Q: What does r2SCAN+rVV10 give for the band of the rock of CH3 bonded to N (mixed with the antisymmetric N-C stretch of CH3 bonded to N; torsion of OH bonded to Si; the 2nd highest in wavenumber of 3 such; 8 modes per cell) at the reacting site after the step Zr-O-H* + Hf(NMe2)4 → Zr-O-Hf(NMe2)3* + HNMe2 (earlier: ZrCl4 binds at O-H and loses Cl as HCl, then H2O replaces the grafted group's Cl with OH, releasing HCl (three times)) on SiO2(101) (α-cristobalite, 4.9 single silanols/nm²) (in-plane cell area of 1.6 nm²) (remark: such values missed their lab check in r2SCAN+rVV10; the product may have lower forms)?
A: The harmonic wavenumber of the lowest mode in the band is 1082 cm-1 and the highest harmonic frequency in the band is 1176 cm-1.

Q: What does r2SCAN+rVV10 give for the band of the skeletal bend at CH bonded to two C and Co (mixed with the antisymmetric Co-C stretch of CH bonded to two C and Co; 2 modes per cell) at the reacting site after the step CoCp(CO)2 → Co(C5H5)(CO)* + CO* on clean Mo(110) surface (in-plane cell area of 1.1 nm²) (remark: such values missed their lab check in r2SCAN+rVV10; the product may have lower forms)?
A: The harmonic wavenumber of the lowest mode in the band is 587 cm-1 and the highest harmonic frequency in the band is 591 cm-1.

Task: estimate the r2SCAN+rVV10 result for the band of the scissor of CH2 bonded to C and N (mixed with the antisymmetric deformation of CH3 bonded to C; 2 modes per cell) at the reacting site after the step N-H* + Hf(NEtMe)4 → N-Hf(NEtMe)3* + HNEtMe on fully passivated Si(100)-2×1 with one NH2 on each dimer atom along one side of the row and one H on each along the other (in-plane cell area of 1.2 nm²) (remark: the product may have lower forms).
Answer: harmonic wavenumber of the lowest mode in the band 1459 cm-1 and highest harmonic frequency in the band 1464 cm-1

Task: estimate the r2SCAN+rVV10 result for the band of the skeletal bend at Mo bonded to Cl and three O (mixed with the skeletal bend at In bonded to six O; In-O stretch of O bonded to In and Mo; 2 modes per cell) at the reacting site after the step O-H* + MoO2Cl2 → O-MoO2Cl* + HCl on bixbyite In2O3(111) hydroxylated to 3.4 bridging OH groups per nm² (in-plane cell area of 1.8 nm²) (remark: such values missed their lab check in r2SCAN+rVV10; the product may have lower forms).
Answer: harmonic wavenumber of the lowest mode in the band 335 cm-1 and highest harmonic frequency in the band 339 cm-1

Q: What does r2SCAN+rVV10 give for the band of the Al-N stretch of NH2 bonded to Al (mixed with the motion of the slab's own bonds; 5 modes per cell) at the reacting site before the step N-H* + N-Hf(NH2)3* → (N)2Hf(NH2)2* + NH3 (earlier: HfCl4 binds at N-H and loses Cl as HCl, then NH3 replaces the grafted group's Cl with NH2, releasing HCl (three times)) on AlN(10-10), with one NH2 on each top Al and one H on each top N (0.9 nm² cell)?
A: The harmonic wavenumber of the lowest mode in the band is 708 cm-1 and the highest harmonic frequency in the band is 761 cm-1.

Q: What does r2SCAN+rVV10 give for the band of the rock of CH3 bonded to Si (mixed with the wag of SiH2 bonded to C and Si; 2 modes per cell) at the reacting site after the step SiH3CH3(g) → SiH2CH3* + H* (at the two atoms of one dimer (bare Si and bare Si)) on adsorbate-free Si0.25Ge0.75(001)-2×1 (in-plane cell area of 2.5 nm²) (remark: the product may have lower forms)?
A: The harmonic wavenumber of the lowest mode in the band is 864 cm-1, the highest harmonic frequency in the band is 885 cm-1, the harmonic frequency (E ⊥ surface) is 864 cm-1 and the harmonic vibrational frequency (E ∥ surface) is 870 cm-1.

Q: What does r2SCAN+rVV10 give for the band of the Ga-O stretch of OH bonded to Ga (mixed with the bend of OH bonded to two Zn; the lower in wavenumber of 2 such; 2 modes per cell) at the reacting site before the step O-H* + AlMe3 → O-AlMe2* + CH4 on a-InGaZnO4 (6.9 OH/nm²) (in-plane cell area of 1.2 nm²) (remark: such values missed their lab check in r2SCAN+rVV10; one small patch, and a learned potential made the glass)?
A: The harmonic wavenumber of the lowest mode in the band is 616 cm-1, the highest harmonic frequency in the band is 635 cm-1, the harmonic frequency (E ⊥ surface) is 622 cm-1 and the harmonic vibrational frequency (E ∥ surface) is 616 cm-1.

Task: estimate the r2SCAN+rVV10 result for the band of the symmetric C-H stretch of CH3 bonded to N (3 modes per cell) at the reacting site before the step N-Hf(NH2)(NMe2)2* + NH3 → N-Hf(NH2)2(NMe2)* + HNMe2 (earlier: Hf(NMe2)4 binds at N-H and loses NMe2 as HNMe2, then NH3 replaces the grafted group's NMe2 with NH2, releasing HNMe2) on β-Si3N4(0001) with 6.0 NH2 and 6.0 NH per nm² (1.5 nm² cell) (remark: such values missed their lab check in r2SCAN+rVV10).
Answer: harmonic wavenumber of the lowest mode in the band 2898 cm-1 and highest harmonic frequency in the band 2920 cm-1

Task: estimate the r2SCAN+rVV10 result for the band of the rock of CH2 bonded to C and three Ru (2 modes per cell) at the reacting site after the step ZnEt* → Zn* + Et* (earlier: ZnEt2 dissociates at its bond to Et) on clean Ru(0001) surface (in-plane cell area of 1.0 nm²) (remark: such values missed their lab check in r2SCAN+rVV10; the product may have lower forms).
Answer: harmonic wavenumber of the lowest mode in the band 613 cm-1 and highest harmonic frequency in the band 618 cm-1

Task: estimate the r2SCAN+rVV10 result for the band of the symmetric C-H stretch of CH3 bonded to In (2 modes per cell) at the reacting site after the step O-H* + InMe3 → O-InMe2* + CH4 on hydroxyl-terminated monoclinic HfO2(-111) with 2.3 terminal and 2.3 bridged OH per nm² (in-plane cell area of 1.3 nm²) (remark: such values missed their lab check in r2SCAN+rVV10; noisy force constants; the product may have lower forms).
Answer: harmonic wavenumber of the lowest mode in the band 2998 cm-1 and highest harmonic frequency in the band 3026 cm-1

Q: What does r2SCAN+rVV10 give for the band of the Ge-H stretch of GeH3 bonded to Ir (2 modes per cell) at the reacting site after the step GeH4 → GeH3* + H* on clean Ir(111) surface (in-plane cell area of 1.0 nm²) (remark: such values missed their lab check in r2SCAN+rVV10; the product may have lower forms)?
A: The harmonic wavenumber of the lowest mode in the band is 2070 cm-1 and the highest harmonic frequency in the band is 2091 cm-1.

Q: What does r2SCAN+rVV10 give for the band of the antisymmetric C-H stretch of CH3 bonded to C (6 modes per cell) at the reacting site after the step Si-H* + Hf(NEtMe)4 → Si-Hf(NEtMe)3* + HNEtMe on H:Si0.5Ge0.5(100)-2×1 with both atoms of every dimer singly H-terminated (in-plane cell area of 1.2 nm²) (remark: one random arrangement of the alloy; the product may have lower forms)?
A: The harmonic wavenumber of the lowest mode in the band is 3087 cm-1 and the highest harmonic frequency in the band is 3098 cm-1.

Task: estimate the r2SCAN+rVV10 result for the band of the bend of NH bonded to C and two W (mixed with the bend of CH bonded to two C and W; the lower in wavenumber of 2 such; 2 modes per cell) at the reacting site after the step aniline → NHPh* + H* (aniline dissociates at a bond to H) on clean W(110) surface (in-plane cell area of 1.1 nm²) (remark: such values missed their lab check in r2SCAN+rVV10; the product may have lower forms).
Answer: harmonic wavenumber of the lowest mode in the band 626 cm-1 and highest harmonic frequency in the band 630 cm-1

Task: estimate the r2SCAN+rVV10 result for the band of the rock of CH3 bonded to Si (the highest in wavenumber of 3 such; 3 modes per cell) at the reacting site after the step SiMe3(NMe2) → SiMe3* + NMe2* on adsorbate-free InAs(110) (in-plane cell area of 1.6 nm²) (remark: the product may have lower forms).
Answer: harmonic wavenumber of the lowest mode in the band 840 cm-1 and highest harmonic frequency in the band 878 cm-1

Task: estimate the r2SCAN+rVV10 result for the band of the umbrella of CH3 bonded to N (mixed with the antisymmetric deformation of CH3 bonded to Si; 2 modes per cell) at the reacting site after the step SiMe3(NMe2) → SiMe3* + NMe2* on bare MgO(100) (1.4 nm² cell) (remark: such values missed their lab check in r2SCAN+rVV10; the product may have lower forms).
Answer: harmonic wavenumber of the lowest mode in the band 1393 cm-1 and highest harmonic frequency in the band 1425 cm-1

Task: estimate the r2SCAN+rVV10 result for the band of the rock of CH3 bonded to Si (the higher in wavenumber of 2 such; 3 modes per cell) at the reacting site after the step O-H* + SiMe3(NMe2) → O-SiMe3* + HNMe2 on (-111) facet of monoclinic ZrO2 hydroxylated to 4.5 bridging OH sites per nm² (in-plane cell area of 1.3 nm²) (remark: such values missed their lab check in r2SCAN+rVV10; the product may have lower forms).
Answer: harmonic wavenumber of the lowest mode in the band 831 cm-1 and highest harmonic frequency in the band 857 cm-1

Q: What does r2SCAN+rVV10 give for the band of the O-H stretch of weakly hydrogen-bonded OH bonded to Ga (the lower in wavenumber of 2 such; 5 modes per cell) on GaN(0001) with Ga on-top site coverages θ(OH) = 0.75 and θ(H2O) = 0.25 (in-plane cell area of 1.0 nm²) (remark: the slab has an unscreened polarization field)?
A: The harmonic wavenumber of the lowest mode in the band is 3648 cm-1, the highest harmonic frequency in the band is 3689 cm-1, the harmonic frequency (E ⊥ surface) is 3676 cm-1 and the harmonic vibrational frequency (E ∥ surface) is 3668 cm-1.